DFT results

1. monoclinic Zr2Ta2Se7S (Pm), close pair: DFT (LDA) density of states N(E) averaged over approximately EF ± 0.4 eV 0.397 states/eV per atom
2. monoclinic RhBi4 (C2/m), neutral N interstitial, 30-atom cell: vdW-DF-cx density of states N(E) averaged over approximately EF ± 0.4 eV 0.515 states/eV per atom
3. RbSO2H (C2/m), neutral Rb vacancy (5-fold site), 40-atom cell: BEEF-vdW calculated largest eigenvalue gap in the neighborhood of the Fermi level 3.289 eV, calculated occupied-unoccupied gap 0.035 eV
4. rhombohedral Pb2CGe (R3m): DFT (LDA) (remark: doubtful: it includes the strain energy of another functional's geometry) E_form 1.04 eV atom⁻¹
5. Ga8TeSe5S2 (P3m1), neutral Se vacancy (site 5 of 5), 48-atom cell, from the pure elements: HSE06+D3(BJ) (remark: doubtful: it includes the strain energy of another functional's geometry) formation energy 3.47 eV
6. rhombohedral Sr2RhZn (R3m): MACE-MPA-0 (machine-learned potential) elastic constant C44 6.70 GPa, Poisson's ratio (Hill) 0.289, longitudinal wave velocity of the polycrystalline aggregate 2.944 km/s, transverse sound velocity vt of the polycrystalline aggregate 1.604 km/s, Debye temperature (elastic) 166.1 K
7. monoclinic Ca2Ir2Al3(100) slab (C2/m), 9.4 Å film: r2SCAN+rVV10 surface energy γ 1.56 J/m2
8. orthorhombic ZrAgZnSn (Pmmm), Cd substitutional on Sn, 1 in 8: DFT (LDA) density of states N(E) averaged over approximately EF ± 0.4 eV 0.415 states/eV per atom
9. rhombohedral Ba2PtCu (R3m): vdW-DF3-opt1 density of states N(E) averaged over approximately EF ± 0.4 eV 0.736 states/eV per atom
10. tetragonal CaNi2In2(100) slab (I4/mmm), 4.3 Å film: DFT-PBEsol density of states N(E) averaged over approximately EF ± 0.2 eV 0.717 states/eV per atom
11. LiCuAl2Se4 (I-42m): hybrid DFT (HSE06) (remark: doubtful) harmonic mean of the directional hole effective masses 0.625 m_0
12. hexagonal Hf3Cu4SiGe (P-6): DFT-PBEsol E_form -0.51 eV atom⁻¹
13. Si2CGe (Cm), Ga substituting for Si (site 4 of 6), 8.33% Ga: DFT-PBEsol density of states N(E) averaged over approximately EF ± 0.4 eV 0.146 states/eV per atom
14. tetragonal K4LiAg3Se4 (I-42m): DFT-PBEsol (remark: doubtful) ε∞ (isotropic average) 6.037, orientationally averaged refractive index in the long-wavelength limit 2.457
15. rhombohedral Pb4SnS4Te(11-20) slab (R3m), 4.2 Å film: DFT (LDA) calculated band gap Eg 1.30 eV
16. hexagonal ZnWN2 (P63/mmc): DFT-PBEsol volume 9.8 Å³ per atom
17. orthorhombic CsLiCu2Br4(100) slab (I222), 9.8 Å film: hybrid DFT (HSE06) surface energy γ 0.17 J/m2
18. GeSi7C7Sn (Cm), neutral Ge-on-Si antisite (site 5 of 7), 48-atom cell, from the pure elements: optB88-vdW (remark: doubtful: it includes the strain energy of another functional's geometry) formation energy 1.25 eV
19. rhombohedral Y2VIr3 (R-3m), neutral vanadium vacancy, 24-atom cell: HISS+SOC density of states N(E) averaged over approximately EF ± 0.4 eV 0.406 states/eV per atom
20. orthorhombic FeCoNi4(110) slab (Pmm2), 4.0 Å film: hybrid DFT (HSE06) (remark: doubtful: it includes the strain energy of another functional's geometry) surface energy γ 1.75 J/m2
21. AgZn2AlSe4 (I-42m), (100) surface, 14.4 Å film: HISS (remark: doubtful: it includes the strain energy of another functional's geometry) surface energy γ 0.64 J/m2
22. Sn5SSe4 (I4/mmm), (001) surface, 14.8 Å film: DFT-PBEsol surface energy γ 0.27 J/m2
23. orthorhombic BaMgAuGa2 (Imm2): DFT (LDA) density of states N(E) averaged over approximately EF ± 0.2 eV 0.499 states/eV per atom
24. orthorhombic Pd5CuGa6 (Cmmm): r2SCAN+D3(BJ) calculated band gap Eg 0.00 eV